DFT results

Crystal	Symmetry	System	Theory	Remark	Result
hexagonal InGaSe₂	P-6m2, no. 187	neutral indium-on-selenium antisite defect (In_Se) (site 1 of 4), cell size N_atoms = 48	r²SCAN+D3(BJ)	doubtful	total spin moment per cell 0.333 μ_B; maximum spin magnetic moment on a single atom 0.044 μ_B
monoclinic CuTeSeCl	P2₁/c, no. 14	2D sheet, 1-layer slab	MS1	-	ionization energy 5.22 eV
trigonal UBi₂O₆(10-10)	P-3m1, no. 164	slab thickness = 10.0 Å	DFT-r2SCAN	-	EA 4.58 eV
BaAuGa2	Cmcm	(001) surface, 14.4 Å film	WC	-	density of states within about 0.2 eV of the Fermi energy 0.526 states/eV per atom
monoclinic InGa₂PAs₂	Cm, no. 8	neutral gallium-site vacancy (V_Ga) (next to 2 As and 2 P), cell size N_atoms = 36	DFT-PBEsol	-	theoretical largest gap near EF 0.381 eV; theoretical HOMO-LUMO gap 0.000 eV
tetragonal Mg₄ZnIn₅(110)	P4/mmm, no. 123	slab thickness = 4.5 Å	BEEF-vdW	doubtful	density of states within about 0.2 eV of the Fermi energy 0.541 states/eV per atom
tetragonal In₂Al₅Sb₇	I-4m2, no. 119	neutral antimony-site vacancy (V_Sb) (site 4 of 4), 28 atoms per supercell, pure elements as reference	DFT-PBEsol	-	defect formation energy 2.84 eV
Cs2MgBr3Cl	Immm	-	DFT-r2SCAN	-	Debye temperature derived from elastic moduli 144.5 K